{"formula": "Zr3MoC4", "sg": "C2/m, monoclinic", "case": "ε_[001] = +4.5%, uniaxial", "xc": "PBE", "mean density of states in a window of roughly ±0.2 eV centred on E_F [states/eV per atom]": 0.366, "ΔE vs. the undeformed cell [meV per atom]": 29.63, "σ (uniaxial, tension positive) [GPa]": 16.75}
{"formula": "Ni4CuSn5", "sg": "P4/m, tetragonal", "xc": "vdW-DF", "mean density of states in a window of roughly ±0.2 eV centred on E_F [states/eV per atom]": 0.579}
{"formula": "VSn2PtS8", "case": "freestanding sheet", "xc": "LDA", "mean density of states in a window of roughly ±0.2 eV centred on E_F [states/eV per atom]": 0.299, "spin polarization near E_F [%]": 90.65, "maximum spin magnetic moment on a single atom [μ_B]": 0.847}
{"formula": "Ag2Cu2Al3", "sg": "I4mm, tetragonal", "xc": "r²SCAN", "mean density of states in a window of roughly ±0.2 eV centred on E_F [states/eV per atom]": 0.186}
{"formula": "InB3N3As", "sg": "P3m1", "xc": "PBE", "mean density of states in a window of roughly ±0.2 eV centred on E_F [states/eV per atom]": 0.150}
{"formula": "VWC2", "sg": "Pmm2", "xc": "PBEsol", "mean density of states in a window of roughly ±0.2 eV centred on E_F [states/eV per atom]": 0.733, "average electron speed at the Fermi level [10⁵ m/s]": 3.044}
{"formula": "Pt2Zn3", "sg": "P63/mmc, hexagonal", "xc": "r²SCAN", "mean density of states in a window of roughly ±0.2 eV centred on E_F [states/eV per atom]": 0.328}
{"formula": "Ir2PtNiSi4", "sg": "Pm, monoclinic", "case": "(100) biaxial strain, ε = +2.4%", "xc": "PBEsol", "mean density of states in a window of roughly ±0.2 eV centred on E_F [states/eV per atom]": 0.172, "ΔE vs. the undeformed cell [meV per atom]": 18.17, "mean in-plane stress σ_∥ (positive = tensile) [GPa]": 8.510}